Computed values

[r²SCAN] Na₂LiAlH₆ (space group P2₁/c): density = 1.47 g/cm³, formation energy ΔEcp relative to the most competing phases = -14 meV per atom, E_coh per atom = 2.44 eV/atom [expt.: Na2LiAlH6 (Fm-3m): density = 1.405 g/cm³]
[r²SCAN] zirconium tin carbide MAX phase (space group P6₃/mmc): density = 7.19 g/cm³, formation energy ΔEcp relative to the most competing phases = -17 meV per atom, E_coh per atom = 6.44 eV/atom, Fermi-level density of states = 0.39 per eV per atom [expt.: density = 7.16 g/cm³]
[r²SCAN] KNa₁₃Ra₇Ba₁₄Hg₇As₁₄S₁₄ (space group P3): density = 4.92 g/cm³, formation energy ΔEcp relative to the most competing phases = 37 meV per atom
[r²SCAN] Lu5Ge3 (space group I4/mcm): density = 9.90 g/cm³, formation energy ΔEcp relative to the most competing phases = 90 meV per atom, E_coh per atom = 4.94 eV/atom, Fermi-level density of states = 0.53 per eV per atom
[r²SCAN] Rh2AlSi2 (space group P-3m1): density = 6.68 g/cm³, E_coh per atom = 5.49 eV/atom, Fermi-level density of states = 0.253 per eV per atom
[r2SCAN+rVV10] Pt₃Se₂S₄ (space group P3m1): density = 8.26 g/cm³, formation energy ΔEcp relative to the most competing phases = 12 meV per atom, E_coh per atom = 4.44 eV/atom
[r2SCAN+rVV10] Ir₈As₈Te₃Se₅ (space group P1): density = 10.93 g/cm³, formation energy ΔEcp relative to the most competing phases = 20 meV per atom, E_coh per atom = 4.97 eV/atom
[r2SCAN+rVV10] AlSiCN (space group P3m1): density = 3.25 g/cm³, formation energy ΔEcp relative to the most competing phases = 39 meV per atom, E_coh per atom = 6.23 eV/atom
[r²SCAN] NbN (niobium(III) nitride) (space group P6̄2m): density = 7.75 g/cm³, formation energy ΔEcp relative to the most competing phases = -103 meV per atom, E_coh per atom = 6.95 eV/atom, Fermi-level density of states = 0.12 per eV per atom [expt.: NbN (hexagonal): density = 8.4 g/cm³; NbN (phase not stated): cohesive energy = 7.51 eV per atom]
[r²SCAN] YCo₃GeB (space group P6/mmm): density = 7.77 g/cm³, formation energy ΔEcp relative to the most competing phases = 27 meV per atom, E_coh per atom = 5.14 eV/atom, Fermi-level density of states = 0.31 per eV per atom
[r2SCAN+rVV10] Pt₂SiP₂Se (space group Pca2₁): density = 9.37 g/cm³, formation energy ΔEcp relative to the most competing phases = 41 meV per atom, E_coh per atom = 5.20 eV/atom
[r²SCAN] BaLuHO₂ (space group P1): density = 7.26 g/cm³, E_coh per atom = 5.56 eV/atom
[HSE06+D3] Ba3Ca(PF6)8 (space group Fmm2): density = 3.02 g/cm³
[GGA-PBEsol] tetragonal Nb₅Ge₃: density = 8.68 g/cm³, formation energy ΔEcp relative to the most competing phases = -33 meV per atom, Fermi-level density of states = 0.47 per eV per atom [expt.: density = 8.55 g/cm³ (W5Si3 type, X-ray density)]
[r²SCAN] CsNi₄As₂ (space group P6₃/mmc): density = 6.84 g/cm³, formation energy ΔEcp relative to the most competing phases = 43 meV per atom, E_coh per atom = 3.87 eV/atom, Fermi-level density of states = 0.82 per eV per atom
[r²SCAN] CoNiSi (space group Pnma): density = 7.68 g/cm³, formation energy ΔEcp relative to the most competing phases = 16 meV per atom, E_coh per atom = 5.09 eV/atom, Fermi-level density of states = 0.43 per eV per atom
[r²SCAN] TiCoRu₂Al₂ (space group P3̄m1): density = 7.68 g/cm³, formation energy ΔEcp relative to the most competing phases = 12 meV per atom, E_coh per atom = 5.59 eV/atom, Fermi-level density of states = 0.36 per eV per atom
[r²SCAN] Ir₄SnSb₃ (space group R3): density = 13.92 g/cm³, formation energy ΔEcp relative to the most competing phases = 307 meV per atom, E_coh per atom = 4.92 eV/atom, Fermi-level density of states = 0.43 per eV per atom
[r2SCAN+rVV10] Cs₂HfSe₃ (space group C2/m): density = 4.70 g/cm³, E_coh per atom = 4.26 eV/atom
[r²SCAN] Ag₃B₅O₉ (space group P2₁2₁2₁): density = 4.96 g/cm³, formation energy ΔEcp relative to the most competing phases = -3 meV per atom, E_coh per atom = 5.79 eV/atom
[r²SCAN] marcasite-type RuSb2 (space group Pnnm): density = 8.87 g/cm³, formation energy ΔEcp relative to the most competing phases = -139 meV per atom, E_coh per atom = 4.08 eV/atom [expt.: density = 9.18 g/cm³ (loellingite, 298 K)]
[r²SCAN] KHf3Ti6Sn2Bi3 (space group C2/m): density = 8.27 g/cm³, formation energy ΔEcp relative to the most competing phases = 14 meV per atom, E_coh per atom = 4.43 eV/atom, Fermi-level density of states = 0.66 per eV per atom
[r2SCAN+rVV10] NaAgSc2O4 (space group P-3m1): density = 4.71 g/cm³, E_coh per atom = 5.86 eV/atom
[r2SCAN+rVV10] AgAlBr₄ (silver tetrabromoaluminate) (space group I4̄): density = 4.07 g/cm³, formation energy ΔEcp relative to the most competing phases = -12 meV per atom, E_coh per atom = 3.13 eV/atom
[r²SCAN] Ru₃PdAl₄ (space group Pmmm): density = 8.01 g/cm³, formation energy ΔEcp relative to the most competing phases = 5 meV per atom, E_coh per atom = 5.50 eV/atom, Fermi-level density of states = 0.44 per eV per atom
[r²SCAN] RbInSe₂ (rubidium indium selenide) (space group C2/c): density = 4.37 g/cm³, formation energy ΔEcp relative to the most competing phases = -69 meV per atom, E_coh per atom = 3.18 eV/atom
[r2SCAN+U] B1 magnesium monoxide: density = 3.60 g/cm³ [expt.: density = 3.58 g/cm³ (magnesia)]
[r2SCAN+rVV10] SrIn2Se4 (space group Pnma): density = 5.88 g/cm³, formation energy ΔEcp relative to the most competing phases = 22 meV per atom, E_coh per atom = 3.76 eV/atom
[r2SCAN+U] Ba₄Cu₃O₇ (space group P4₂/mmc): density = 5.90 g/cm³, formation energy ΔEcp relative to the most competing phases = 72 meV per atom
[r²SCAN] Gd₂MgB₄O₁₀ (space group P2₁/c): density = 5.72 g/cm³, formation energy ΔEcp relative to the most competing phases = 12 meV per atom, E_coh per atom = 6.75 eV/atom
[r²SCAN] Ti3B4C2 (space group R-3m): density = 4.34 g/cm³, E_coh per atom = 6.69 eV/atom, Fermi-level density of states = 0.143 per eV per atom
[r2SCAN+rVV10] Na5Bi4S9 (space group I4/mmm): density = 4.99 g/cm³, E_coh per atom = 3.27 eV/atom, Fermi-level density of states = 0.38 per eV per atom